First-principles data

Formula  Space group  Case  Theory  Remark  Result
α-AlF3(01-12) with one added AlF3 unit  -  reaction Al(OH)* + 2 F* → AlF2(OH)(g) at the added Al atom (originally bonded to 5 F), 1.92 nm² cell  r2SCAN+rVV10  not checked against measurements  energy required for desorption of the etch product 3.88 eV
CF2 on GaN(10-10) with each top-layer Ga capped by one F and each top-layer N by one H  -  coverage 1.01 per nm², reacted: CF3 (with F from the surface, on Ga)  HSE06-D3//r2SCAN+rVV10  not checked against measurements; other products may be lower  E_ads for reactive adsorption from the gas phase (negative if exothermic) -1.47 eV
amorphous indium gallium zinc oxide with an atomic ratio of In:Ga:Zn = 1:4:1  -  Ga atom (bonded to 4 O; 2.99 Å from the defect) at interstitial H (charge -1; as H on metal; nearest metals Ga at 1.8 Å, In at 1.9 Å, Ga at 2.8 Å, Ga at 3.0 Å and Zn at 3.2 Å)  DFT-r2SCAN  such values missed their lab check; a learned potential made the glass; usually not the lowest form at this charge  nuclear quadrupole coupling constant C_Q of ⁷¹Ga 14.9 MHz; electric field gradient asymmetry parameter 0.15
reaction Rh(cod)(Cp)* + O* → Rh(cod)* + cyclo[CH(O)CHCHCHCH]* on Rh(211)  -  cod: 1,5-cyclooctadiene  RPBE//rev-vdW-DF2  this method puts whole depositions too far uphill; an adsorbate's ring lies on the surface, and has nearly left its metal  ΔE_rxn (species adsorbed separately) -1.43 eV
zinc sulfide (ZnS)  F-43m  tensile axis ∥ [100], all other σij = 0  DFT-r2SCAN  -  strain energy at 15% tensile strain 93.2 meV/atom; strain energy at 17.5% tensile strain 128.1 meV/atom; strain energy at 20% tensile strain 168.7 meV/atom; strain energy at 22.5% tensile strain 214.7 meV/atom; strain energy at 25% tensile strain 266.1 meV/atom; strain energy at 27.5% tensile strain 322.7 meV/atom
aqueous conversion of [Zr(HPO4)(OH)(H2O)4]⁺ (pentagonal bipyramidal, singlet, ligand bound by 2 phosphoryl O, protonated at phosphoryl O) to [Zr(HPO4)(OH)(H2O)5]⁺ (dodecahedral, singlet, ligand bound by 2 phosphoryl O, protonated at phosphoryl O)  -  balanced by liquid water; ligand, in any protonation state: phosphate  PBE0-D3(BJ)/SMD//B3LYP-D4 with no outer waters  not checked against measurements  standard Gibbs energy change (ΔG°, 25 °C) 23.8 kJ mol⁻¹
elementary step BH3* → BH2* + H* on F-covered Ru(0001) with 11.8 preadsorbed F atoms per nm²  -  supercell area of 1.02 nm²  r2SCAN+rVV10//rev-vdW-DF2  not checked against measurements  ΔE_rxn (species adsorbed separately) 0.49 eV
amorphous indium gallium zinc oxide with an atomic ratio of In:Ga:Zn = 1:2:1  -  In atom (with a share of the trapped electrons; neighbours O at 2.19 and 2.26 Å; nearest metal Zn at 2.93 Å; 2.32 Å from the defect) at an O vacancy holding one H (charge -1; as H on metal; the missing O was bonded to 1 In and 2 Zn; nearest metals Zn at 1.7 Å, Zn at 1.9 Å, In at 2.3 Å, Ga at 3.3 Å and Ga at 3.7 Å)  HSE06 on r2SCAN geometries  such values missed their lab check, which had only other elements; a learned potential made the glass; metals trap two of the electrons, and in HSE06 such forms are almost never as stable as charge +1  indium-115 quadrupolar coupling C_Q 347 MHz; electric field gradient asymmetry parameter 0.52
3C-SiC crystal (F-43m) with 1.5×10²¹ zinc atoms per cubic centimeter incorporated on 3.12% of its carbon sites  -  periodically doped with neutral impurities, r2SCAN cell parameters from before doping, excluding SOC  LAK on r2SCAN geometries  not checked against measurements; the valence band edge is ill-defined  calculated average majority-spin Zn p-level energy in the gap above the valence-band edge 1.20 eV; calculated E − EV at the bottom of the majority-spin Zn p gap level 0.89 eV; calculated top of the majority-spin Zn p impurity band in the band gap, measured from the valence band maximum 1.46 eV; degree of filling of the majority-spin zinc p level in the forbidden gap 100 %; Zn weight of the majority-spin Zn p gap level 29 %
Si(100)-2×1 slab with the dangling bond of every dimer atom saturated by one H  -  reaction Si-H* + In(acac)3 → Si-In(acac)2* + Hacac (ligand exchange on a hydrogen-ended surface), cell area 1.18 nm²  r2SCAN+rVV10  crowded by its periodic images  out-of-plane dipole moment change per cell from the starting surface to the transition state (outward positive) 0.71 e Å; transition-state Hirshfeld charge of the reacting silicon atom 0.02 e; transition-state Hirshfeld charge of the reacting hydrogen atom 0.00 e; transition-state Hirshfeld charge of the reacting indium atom 0.60 e
H/InN(0001)  -  reaction H* → H(g) (desorption of a radical) at a surface In atom, θ(H) = 3/4, in-plane cell area 1.30 nm²  r2SCAN+rVV10  not checked against measurements  E_desorption 2.53 eV
fourth transition state in the aqueous cleavage of the Ge-N bond of GeF3-NHGe(OH)3 (a cluster model of the oxidised surface of a nitride of Ge) by H3PO4  -  3 further explicit waters, etchant at 1 mol/L, associative path; at this point: H transfer  B3LYP-D4/C-PCM  -  Ge–N(leaving group) distance 2.036 Å; abs(ν_imag) 518 cm^-1